Calculated properties

GGA-PBEsol predicts that La2O7Pd2 [No. 227] has an elastic constant C44 of 87.80 GPa, a Poisson's ratio (Hill average) of 0.318, a longitudinal speed of sound in a polycrystal of 6.289 km/s, a transverse speed of sound in a polycrystal of 3.248 km/s and an elastic Debye temperature of 461.1 K. MACE-MPA-0+D3(BJ) (machine-learned potential) predicts that GeIn2N4Zn [No. 121] has an elastic constant C44 of 77.38 GPa, a Poisson's ratio (Hill average) of 0.319, a longitudinal speed of sound in a polycrystal of 5.532 km/s, a transverse speed of sound in a polycrystal of 2.851 km/s and an elastic Debye temperature of 399.8 K. SevenNet-l3i5+D3(BJ) (machine-learned potential) predicts that BaFGaO4Sr2 [No. 140] has an elastic constant C44 of 58.76 GPa, a Poisson's ratio (Hill average) of 0.245, a longitudinal speed of sound in a polycrystal of 5.362 km/s, a transverse speed of sound in a polycrystal of 3.118 km/s and an elastic Debye temperature of 414.6 K. PET-MAD-S 1.6 (machine-learned potential) predicts that CdGeRb2Se4 [No. 82] has an elastic constant C44 of 9.40 GPa, a Poisson's ratio (Hill average) of 0.364, a longitudinal speed of sound in a polycrystal of 2.783 km/s, a transverse speed of sound in a polycrystal of 1.286 km/s and an elastic Debye temperature of 135.5 K. MACE-MPA-0 (machine-learned potential) gives ordered Sr0.8Ca0.2O [No. 87] an elastic constant C44 of 56.62 GPa, a Poisson's ratio (Hill average) of 0.226, a longitudinal speed of sound in a polycrystal of 5.994 km/s, a transverse speed of sound in a polycrystal of 3.565 km/s and an elastic Debye temperature of 458.1 K. r²SCAN predicts that Co2LiSi [No. 225] (cell parameters taken from Co2FeSi) has an elastic constant C44 of 105.0 GPa, a largest spin moment on one atom of 0.000 μB, a Poisson's ratio (Hill average) of 0.169, a longitudinal speed of sound in a polycrystal of 6.588 km/s, a transverse speed of sound in a polycrystal of 4.160 km/s and an elastic Debye temperature of 613.1 K. MACE-MPA-0 (machine-learned potential) gives HfTa3Zn8 [No. 156] an elastic constant C44 of 73.88 GPa, a Poisson's ratio (Hill average) of 0.292, a longitudinal speed of sound in a polycrystal of 4.661 km/s, a transverse speed of sound in a polycrystal of 2.524 km/s and an elastic Debye temperature of 338.4 K. PET-OMAD-S+D3(BJ) (machine-learned potential) gives BiSe3Sn [No. 148] an elastic constant C44 of 19.75 GPa and a Poisson's ratio (Hill average) of 0.300.